Simulation summary

With r2SCAN+rVV10, we obtain for the band of the C-C stretch of CH2 bonded to two C (mixed with the skeletal bend at CH2 bonded to two C; C-C stretch of CH2 bonded to C and N; one mode per cell) at the reacting site after the step O-H* + SiMe3(NC4H8) → O-SiMe2(NC4H8)* + CH4 on α-cristobalite SiO2(101) surface with 4.9 single silanol groups per nm² (cell area 1.6 nm²) (remark: not checked against measurements; the product may have lower forms) an integrated IR absorption intensity per cell, polarised along the surface normal of 0.0 km/mol.
Calculations on antipolar orthorhombic (Pbca) ZrO2 with Al on 3.12% of the cation sites and Cl on 1.56% of the anion sites (stress-free, one quasi-random Zr31AlO63Cl cell) with LDA (remark: not checked against measurements) yield a shortest pseudocubic lattice parameter of 4.984 angstrom, an intermediate edge length of the pseudocubic cell of 5.033 angstrom and a longest cell edge in the pseudocubic setting of 5.223 angstrom.
With ωB97M-V//ωB97X-D3(BJ), we obtain for the gas-phase dissociation Cr(CO)4(PMe3)⁺ → Cr(CO)4 + PMe3⁺ (remark: not checked against measurements; far from the other functionals; the double hybrid and the other functionals disagree; a ground state's spin is unsure) a reaction energy for dissociation at 0 K of 3.14 eV.
Calculations on Ta at the coincidence interface of Ru(0001) with N-terminated WC-type TaN(0001) (one solute atom per 1.01 nm², matched at 16:13 surface cells, rotated by 13.9°, TaN strained by 2.2% and 2.2%) with RPBE (remark: not checked against measurements; an idealized interface, with no sites tried inside the TaN) yield a minimum segregation energy over all sites, relative to a substitutional site in bulk Ru (negative if bound) of -1.63 eV.
With r2SCAN, we obtain for BaF2 [Fm-3m] (fluorite-type structure, in shear on (001) along [110], other stresses relaxed) (remark: past the first instability in r2SCAN) a shear component of the Cauchy stress at an imposed shear strain of 24.5% of 4.95 GPa, a shear component of the Cauchy stress at an imposed shear strain of 28% of 5.08 GPa and a shear component of the Cauchy stress at an imposed shear strain of 31.5% of 4.95 GPa.
Calculations on the reaction MoCp2Cl2* → MoCpCl2* + (Cp)* on Mo(110) precovered with 9.1 CO per nm² (surface cell area 1.75 nm²) with harmonic transition-state theory on optB88-vdW//rev-vdW-DF2 (remark: the same calculation in rev-vdW-DF2 missed its lab check on clean surfaces' barriers; an adsorbed state may be short-lived; the barrier may be far too high, as the path may not begin at the reactant's lowest pose; no saddle, and the path may rise further; may be too fast, as any rise to the separated fragments isn't counted) yield a log10(k1/s⁻¹), forward step, T = 200 °C of 2.1, a log10(k1/s⁻¹), forward step, T = 300 °C of 4.2 and a log10(k1/s⁻¹), forward step, T = 400 °C of 5.7.
With PBEsol on HSE06 geometries, we obtain for the (Si_Ga–Mn_Ga) defect complex in GaN (gallium mononitride) (0 charge state, S = 5/2, symmetry close to Cs) a total spin-up minus spin-down population of the Ga atoms of 0.16 electrons, a total spin-up minus spin-down population of the Mn atoms of 4.36 electrons, a total spin-up minus spin-down population of the N atoms of 0.47 electrons and a total spin-up minus spin-down population of the Si atoms of 0.01 electrons.
Calculations on a Si atom (in C8H20N2Si; bonded to 2 N, and to 2 Ir of the surface) of reacted SiH2(NHtBu)2 (split into C8H20N2Si (on Ir) and 2 × H (on Ir)) on bare (111)-oriented iridium surface (adsorbed at a surface density of 0.63 × 10¹⁴ per cm²) with r2SCAN ΔSCF on r2SCAN+rVV10 geometries (remark: its lab check passed, but had no case like this; other products may be lower) yield a BE(Si 2p3/2) relative to the Fermi edge with single-line experimental calibration of 99.91 eV.
Calculations on the reaction Sn* + F* + HBr(g) → SnBr* + HF(g) at a top Sn atom (originally bonded to 6 F) on SnF4 (001) surface (1.65 nm² surface cell) with RPBE//r2SCAN+rVV10 (remark: not checked against measurements) yield a reaction energy of the ligand's uptake of -0.37 eV.
Calculations on the Fe_Ti defect in rutile titanium(IV) oxide with r2SCAN with HSE06 band edges (remark: a further charge may be stable; a charge may not be stable; this method missed its lab check) yield a most positive stable charge of 3 e.
With HSE06, we obtain for the (Li_Al–Ga_Al) defect complex in AlN (aluminium nitride) (charge +1, spin 3/2, about Cs symmetry, nucleus: Li with 4 N at 2.01 to 2.10 Å, part of the defect, 2.09 Å from the atom with the most spin) a ⁷Li A-tensor eigenvalue with the smallest absolute value of -2.29 MHz, an intermediate-magnitude principal component of the ⁷Li HFC tensor of -2.30 MHz and an A(⁷Li) principal value (largest in magnitude) of -5.52 MHz.
With r2SCAN, we obtain for an O atom (bonded to 3 In and 1 Ga; 3.62 Å from the defect) at interstitial H (charge +1; as a hydroxyl; nearest metals In at 2.4 Å, In at 2.4 Å, In at 2.7 Å, Ga at 2.7 Å and Ga at 2.9 Å) in amorphous In-Ga oxide (In:Ga = 2:1) (remark: not checked against measurements; a learned potential made the glass; without the cell's charged background, about 0.2 eV higher per unit of positive charge; with the core hole its sign may differ) an O 1s XPS binding energy shift (initial-state approximation) referenced to the mean of all O sites in the defect-free film of -0.02 eV and an initial-state oxygen 1s core-electron binding energy minus that of the same atom without the defect of 0.07 eV.
With harmonic transition-state theory on RPBE//rev-vdW-DF2, we obtain for Al(CH3CH(CH2)CH3)3* -> Al(CH3CH(CH2)CH3)2* + CH3CH(CH2)CH3* on Al/Sc-terminated Al3Sc(111) with 3.4×10¹⁴ N(CH3)2 cm⁻² preadsorbed (surface cell area 2.03 nm²) (remark: the layer rearranges into a higher form than its reference, and a lower one may exist; the barrier may be far too high, as the top wasn't joined to the reactant; getting through the layer probably has a higher barrier; no saddle, as the path falls straight to the products; may be too fast, as any rise to the separated fragments isn't counted) a common logarithm of the reaction probability per surface collision from the gas phase at 300 °C, layer blocking not included of -39.0.
With r2SCAN, we obtain for anatase TiO2 (I41/amd) doped with Si on 1.56% of the Ti sites (4.6×10²⁰ cm⁻³) (periodic impurity array (q = 0), undoped r2SCAN latt. params., site sym. -42m) (remark: not checked against measurements) a mean NN distance dNN of Si of 1.804 angstrom, a smallest interatomic separation between Si and its nearest neighbors (NN) of 1.775 angstrom, a length of the longest bond between silicon and its nearest neighbours of 1.818 angstrom, an off-centre displacement of silicon of 0.00 angstrom and a ⟨dNN⟩ of the replaced atom in the pure host of 1.951 angstrom.
With r2SCAN ΔSCF, we obtain for the (P_Ge–In_Ge) defect complex in Ge (germanium) (at the measured lattice, charge 0, atom: P with 3 Ge at 2.39 Å and 1 In at 2.56 Å, part of the defect) (remark: such values missed their lab check, which had only other elements; one k-point can split like atoms by about 0.3 eV) a P 2p core-level shift with respect to P_Ge in the +1 charge state of -0.62 eV, an initial-state contribution to the P 2p core-level shift relative to substitutional P on the Ge site in charge state +1 of -0.68 eV and a P 2p XPS shift due to final-state effects (referenced to phosphorus substituting for germanium in the +1 charge state) of 0.06 eV.
With one-shot HSE06 on r2SCAN+rVV10 orbitals and geometries, we obtain for a freestanding (001)-oriented tetragonal ZrO2 (P42/nmc) thin film with a thickness of 6 cation layers (Miller indices referred to a 3.6 × 3.6 × 5.2 Å cell, 1 NH3 adsorbed per 26 Å² surface cell on each side) (remark: not checked against measurements; the film left that phase as it relaxed, and what it became depends on the search; the bare film is only metastable) an average adsorption energy E_ads per NH3 molecule, referenced to the clean slab (negative if favourable) of -1.275 eV.
With HSE06 on r2SCAN+rVV10 geometries, we obtain for Si-doped layered hexagonal AlN with charge-compensating cation vacancies (Si on 6.25%, vacancies on 2.08% of cation sites), layers held flat (on a wurtzite-phase (0001) template at 0% epitaxial strain, single quasirandom Al44Si3N48 supercell) (remark: not checked against measurements) a top of the valence band relative to that in the wurtzite film after aligning at the anion sites of 0.13 eV and a conduction band offset (this phase's CBM minus the wurtzite film's, aligned on the anions) of 0.74 eV.
With rev-vdW-DF2, we obtain for the reaction Ni(iPr-amd)2* → Ni(iPr-amd)* + iPr-amd* on Ni/Si-terminated NiSi(111) precovered with 2.6 H per nm² (1.54 nm² cell, iPr-amd: N,N'-diisopropylacetamidinate) (remark: this method missed its lab check on clean surfaces' barriers; the layer rearranges into a higher form than its reference, and a lower one may exist) an intrinsic activation energy of the surface step, from the adsorbed reactant of 0.09 eV.
With r2SCAN+rVV10, we obtain for the removal of one surface atom as InH3(g) on initially clean InP(110) after adsorption of 10.9 H atoms per nm² (1.47 nm² surface cell) (remark: not checked against measurements; a rebuilt layer, which a real surface needn't reach; an upper bound) a lowest-energy removal cost among the sites examined, any ligands taken off the surface of 2.65 eV.
Calculations on an O atom (bonded to 2 In and 2 Ga; to 2 In and 1 Ga without the defect; 3.12 Å from the defect) at interstitial H (charge -1; as a hydroxyl; nearest metals Ga at 2.3 Å, Ga at 2.6 Å, In at 2.7 Å, Ga at 2.8 Å and Ga at 3.1 Å) in amorphous In-Ga oxide (In:Ga = 1:5) with HSE06 on r2SCAN geometries (remark: such values missed their lab check; a learned potential made the glass; metals trap two of the electrons, and in HSE06 such forms are almost never as stable as charge +1; the sign means little, as η is near 1) yield a ¹⁷O quadrupole coupling C_Q (eQV_zz/h) of 1.92 MHz.
With PBEsol, we obtain for the isolated Co adatom on Zr(0001) at an A step (square microfacet) (remark: functionals disagree on its spin) a ΔE(terrace → step foot) of -0.833 eV.
With PBEsol on rescaled r2SCAN geometries, we obtain for interstitial N diffusion in Mo3Si (trimolybdenum silicide) [Pm-3n, No. 223] (remark: not checked against measurements) a classical energy barrier to three-dimensional migration (no ZPE) of 0.65 eV and a 3D diffusion barrier with r2SCAN zero-point correction of 0.62 eV.
Calculations on the reaction Zn-O + H2S → Zn-SH + H-O of one molecule with one Zn-O bond in InGaZnO4 glass (minimum from a search over such bonds) with PBE0-D3(BJ) on r2SCAN+rVV10 geometries (remark: the same calculation in r2SCAN+rVV10 missed its lab check on reaction energies; a learned potential made the glass; the search is unsure in glasses with a metal; the attacked bond doesn't fully break) yield an energy of reaction from the separated gas molecule and glass, negative when energetically favored of -0.42 eV.
With r2SCAN, we obtain for the Si dangling bond backed by Si_2O, with added SH, in the interface region of Al2O3 on a Si(001) substrate (0.6 Å into the silicon from its lower (001) interface with Al2O3 (interface 2)) (remark: one site in one model; the site was built around H, so may be tight; a lower structure may be missing; the passivant also bonds to other atoms; not checked against measurements) an E_bind (>0 = bound) relative to free SH•, charge 0 before and after of 3.54 eV, an energy released on binding a free SH radical, EF at the VBM of Si of 3.54 eV, a SH-radical binding energy, positive if bound, Fermi level at the gap center of Si of 3.44 eV and a SH binding energy vs. the free radical, positive when bound, EF at the Si CBM of 3.07 eV.
Calculations on an O atom (bonded to 3 In and 1 Ga; 2.66 Å from the defect) at an O vacancy holding two H (charge 0; as two H on metals; the missing O was bonded to 2 In and 2 Ga; nearest metals Ga at 1.8 Å, In at 2.3 Å, Ga at 2.5 Å, In at 2.6 Å and Ga at 3.5 Å) in amorphous InGaO_x (In/Ga = 3/1) with HSE06 on r2SCAN geometries (remark: such values missed their lab check; a learned potential made the glass) yield a ¹⁷O quadrupole coupling C_Q (eQV_zz/h) of -4.27 MHz.
With r2SCAN, we obtain for an In atom (bonded to 6 O; 2.71 Å from the defect) at interstitial H (charge -1; as a hydroxyl; nearest metals Zn at 2.4 Å, Zn at 2.6 Å, In at 2.7 Å, In at 2.8 Å and In at 2.8 Å) in amorphous InZnO_x (In/Zn = 2/1) (remark: not checked against measurements; a learned potential made the glass; it may ionize in a larger cell; metals trap two of the electrons, and in HSE06 such forms are almost never as stable as charge +1; without the cell's charged background, about 0.2 eV higher per unit of positive charge; with the core hole its sign may differ) an In 1s XPS binding energy shift (initial-state approximation) referenced to the mean of all In sites in the defect-free film of -0.12 eV and an initial-state indium 1s core-electron binding energy minus that of the same atom without the defect of 0.28 eV.
Calculations on the (La_Hf–La_Hf) defect complex in o-hafnium dioxide [Pca2_1, No. 29] (lowest-energy configuration for each charge state) with r2SCAN (remark: not checked against measurements) yield a lowest eigenvalue of the elastic dipole tensor in charge state 0 (positive for lattice expansion) of 30.1 eV, a second-largest principal component of the elastic dipole tensor for charge state 0 (positive if the defect expands the lattice) of 36.3 eV and an elastic dipole tensor, max. principal value (q = 0, > 0 for expansion) of 47.1 eV.
With r2SCAN, we obtain for the Cu_Y defect in cubic yttrium(III) oxide (Y site, CN = 6 (O), d_avg = 2.28 Å, M = 2 μB (q = 0), 1 μB (q = -1), metastable at q = -1) (remark: the host also self-traps holes; such energies were too low in their lab check) a vertical PL energy, valence band hole captured by the defect at q = -1 of 0.44 eV and a vertical photoionization energy for hole emission from charge state 0 of 2.58 eV.
With HSE06 on r2SCAN geometries, we obtain for an In atom (bonded to 5 O at 2.04 to 2.35 Å) in amorphous In-Ga-Zn oxide (In:Ga:Zn = 1:3:6) (defect-free, quenched sample 5) (remark: such values missed their lab check, which had only other elements; a learned potential made the glass) a ¹¹⁵In NMR quadrupolar coupling parameter C_Q of -146 MHz.
Calculations on an O atom (bonded to 3 In and 1 Zn at 1.96 to 2.22 Å) in amorphous In-Zn oxide (In:Zn = 5:1) (defect-free, quenched sample 3) with HSE06 on r2SCAN geometries (remark: such values missed their lab check; a learned potential made the glass) yield a ¹⁷O quadrupole coupling C_Q (eQV_zz/h) of -2.39 MHz.
With CCSD(T)//ωB97X-D3(BJ), we obtain for the gas-phase dissociative ionization e⁻ + AlMe(acac) → Al(acac) + CH3⁺ + 2 e⁻ (acac: acetylacetonato) (remark: not checked against measurements) a 0 K thermochemical threshold energy of 11.70 eV.
Calculations on Co(iPr-amd)2 adsorbed on Co/Si-terminated CoSi(100) precovered with 3.8 I per nm² (1.56 nm² cell, iPr-amd: N,N'-diisopropylacetamidinate) with optB88-vdW//rev-vdW-DF2 (remark: the same calculation in rev-vdW-DF2 missed its lab check on clean surfaces; close to its periodic image, so may depend on the cell's size; the search may have missed a lower arrangement of the layer; the clean surface was searched harder than the layer; it binds differently on the clean surface) yield an adsorption energy difference from the bare surface (positive if weaker) of 2.03 eV.